First-principles data

transition-state theory on optB88-vdW//r2SCAN+rVV10 (no better than guessing on published processes) predicts that the initial uptake of W(CO)6 with no inhibitor on clean W(110) vs. a-Si3N4 bearing 4.3 NH2/nm² and 4.3 NH/nm² (precursor at 10 Pa) (remark: r2SCAN+rVV10 missed its lab check on sticking probabilities; first steps on ideal surfaces, not a film's selectivity; one patch of a glass that a learned potential made; the slab has a lower form; this approach missed its lab check on selectivity; uptake on W(110) may be too high) has a log10 of the uptake rate on W(110) over that on Si3N4 (150 °C) of 12.4, a log10 of the uptake rate on W(110) over that on Si3N4 (250 °C) of 11.0 and a log10 of the uptake rate on W(110) over that on Si3N4 (350 °C) of 9.9.